Computed values

| crystal | system | functional | remark | result |
|---|---|---|---|---|
| first transition state in the aqueous cleavage of the Si-O bond of Si(OH)F2-OH by F⁻ with NH4⁺ | 3 further explicit waters, etchant at 1 mol/L, its parts already together, associative path; at this point: Si-F forms | ωB97M-V/SMD//B3LYP-D4 | - | Si-O Wiberg bond order (bond to the leaving group) 0.81; intrinsic atomic orbital charge on the central Si 2.03 e; intrinsic atomic orbital charge on the leaving O -0.93 e; Si-F Wiberg bond order (forming bond) 0.14 |
| amorphous Ta3N5 | reaction Ta-N + HCl → Ta-Cl + H-N of one molecule with one Ta-N bond, at one 2.12 Å bond picked as typical, with the attacked Ta bonded to 6 N, and the leaving N to 4 Ta at angles of 88°, 99° and 171° to the bond | r²SCAN on r²SCAN+rVV10 geometries | the same calculation in r2SCAN+rVV10 missed its lab check on reaction energies; a learned potential made the glass; other bonds change too; the search is unsure in glasses with a metal; the molecule splits at another bond first; the attacked bond doesn't fully break | reaction energy (from the free gas and the empty glass, negative if favourable) 1.87 eV |
| P vacancy near the HfO2/In-terminated InP(001) interface | 4.9 Å into the InP from interface 2, the lower cation-terminated (001) face of InP against HfO2, at a site bonded to 4 In | HISS | one site in one model; one charge is only metastable; the same calculation in HSE06 missed its lab check | transition level above valence band of InP (-1/-2) 1.97 eV |
| zinc-blende gallium phosphide | Ag-on-Ga substitution (Ag_Ga), μ_tot(q = -1) = 1 μB, μ_tot(q = -2) = 0 μB | DFT-r2SCAN | - | mass-weighted displacement ΔQ between the charge states (-1/-2) 1.59 amu^½ Å; largest displacement of an atom between the charge states (-1/-2) 0.06 Å |
| diamond cubic silicon | Ni at an interstitial site complexed with substitutional S (Ni_i–S_Si), ground-state structure at each charge state q | DD-r²SCAN | - | relaxation volume (charge +2, Fermi level at the valence band top) 6.8 Å³; relaxation volume (charge +2, Fermi level at the conduction band bottom) 1.3 Å³; slope of the formation energy with tensile biaxial strain in the (001) plane (charge +2, Fermi level at the valence band top, minimum over orientations) -66 meV/%; slope of the formation energy with tensile biaxial strain in the (001) plane (charge +2, Fermi level at the valence band top, maximum over orientations) -32 meV/%; slope of the formation energy with tensile strain under uniaxial stress along [110] (charge +2, Fermi level at the valence band top, minimum over orientations) -57 meV/%; slope of the formation energy with tensile strain under uniaxial stress along [110] (charge +2, Fermi level at the valence band top, maximum over orientations) -5 meV/% |
| AlH(CH3)2 on the Al/Cu-terminated η2-CuAl(001) surface, with a the longest and b the shortest cell axis | - | detailed balance with unit sticking on rev-vdW-DF2 | this method missed its lab check on binding energies | log10 of the desorption rate constant in s⁻¹ (200 °C) 0.3; log10 of the desorption rate constant in s⁻¹ (300 °C) 3.4; log10 of the desorption rate constant in s⁻¹ (400 °C) 5.5 |
| flat-constrained layered hexagonal Al0.67Sc0.33N with 4.17% As substitution on the anion sublattice | fully relaxed, single Al32Sc16N46As2 SQS | DFT (LDA) | not checked against measurements | lattice constant a 3.462 Å; lattice constant c 4.226 Å |
| alpha-gallium nitride | Mg-on-Ga substitution complexed with an As-on-N substitution (Mg_Ga–As_N), charge 0, spin 1/2, about C3v symmetry, nucleus: Ga with 4 N at 1.93 to 2.00 Å, 4.88 Å from the atom with the most spin, mean of 3 alike | DD-PBE0 on HSE06 geometries | the isotropic part lacks core polarization | isotropic ⁶⁹Ga hyperfine coupling a -2.78 MHz; axial ⁶⁹Ga hyperfine coupling b (A∥ = a + 2b) 2.95 MHz |